When magnesium tin oxide (MgSnO$_2$) (P2$_1$/m) (-0.5% uniaxial strain along [010]) is calculated with revPBE+D3(BJ), the mean electron mass is 0.59 electron masses.
When titanium oxide (TiO$_2$) (P6$_2$22) (+2% biaxial strain in the (10-10) plane) is calculated with GLLB-SC (remark: doubtful), the mean electron mass is 1.43 electron masses. In experiments on unstrained TiO2 (anatase, I41/amd), the electron mass is 1 m_e (approximate).
We ran DFT (r2SCAN) on a two-dimensional crystal of SnGeSb$_4$Se$_8$ and found that its mean electron mass is 0.13 electron masses.
When scandium yttrium aluminum nitride (ScY$_2$Al$_2$N$_5$) (R3m) is calculated with DFT-PBEsol, the mean electron mass is 0.30 electron masses.
When tetragonal ZrO$_2$ (+1.2% uniaxial strain along [110]) is calculated with DFT (r2SCAN), the mean electron mass is 0.82 electron masses.
When scandium aluminum nitride (ScAlN$_2$) (P4/mmm) (-1.6% biaxial strain in the (110) plane) is calculated with DFT-PBEsol, the mean electron mass is 0.19 electron masses.
When scandium tantalum bismuth oxide (Sc$_2$TaBiO$_8$) (I-4) (on the lattice of Sc2TaNbO8) is calculated with r2SCAN+rVV10, the mean electron mass is 1.16 electron masses.
We ran DFT-PBEsol on scandium indium nitride (Sc$_4$InN$_5$) (R-3m) and found that its mean electron mass is 0.36 electron masses.
We ran rev-vdW-DF2 on Ca3SO6 (P21/m) and found that its mean electron mass is 0.53 electron masses.
We ran DFT-PBE on Li4YTaO6 (C2) (+1.6% uniaxial strain along [100]) and found that its mean electron mass is 0.86 electron masses.
When indium gallium oxide (InGaO$_3$) (P6$_3$/mmc) (-0.8% biaxial strain in the (0001) plane) is calculated with DFT (LDA), the mean electron mass is 0.21 electron masses.
We ran DFT-PBE on magnesium zirconium oxide (MgZr$_2$O$_5$) (Cmcm) (+0.75% biaxial strain in the (001) plane) and found that its mean electron mass is 1.58 electron masses.
When magnesium zinc oxide (MgZnO$_2$) (R3m) (at 8 GPa) is calculated with DFT-PBEsol, the mean electron mass is 0.26 electron masses.
We ran DFT-PBEsol on In$_4$AlP$_4$As (Imm2) and found that its mean electron mass is 0.07 electron masses.
When MgZrS3 (P1) is calculated with DFT-PBEsol (remark: doubtful: it relaxed to a cell whose proportions differ from the given one's by over 8%), the mean electron mass is 0.57 electron masses.
We ran DFT-PBE on SnGeSi$_4$N$_8$ (Pm) (+1.6% biaxial strain in the (001) plane) and found that its mean electron mass is 0.39 electron masses.
We ran PBE+D3(BJ) on lead tin bromide (PbSnBr$_6$) (R3) and found that its mean electron mass is 1.26 electron masses.
We ran DFT-PBEsol on In$_2$AlP$_2$As (P3m1) and found that its mean electron mass is 0.07 electron masses.
We ran PW91 on thallium aluminum fluoride (TlAlF$_4$) (I4/mcm) (+1.5% biaxial strain in the (110) plane) and found that its mean electron mass is 0.54 electron masses.
When CdGeP$_2$ chalcopyrite is calculated with DFT-PBEsol, the mean electron mass is 0.07 electron masses.
When Cd$_3$ZnSeTe$_3$ (R3m) is calculated with DFT (LDA), the mean electron mass is 0.06 electron masses.
When Zr$_3$Ge$_3$N$_8$ (R3) is calculated with DFT-PBE, the mean electron mass is 0.36 electron masses.
When Li$_5$SbO (F-43m) (on the lattice of Li5BiO) is calculated with DFT (r2SCAN), the mean electron mass is 0.17 electron masses.
We ran GFN1-xTB (tight binding) on ZrSi$_7$C$_8$ (P3m1) and found that its mean electron mass is 4.38 electron masses.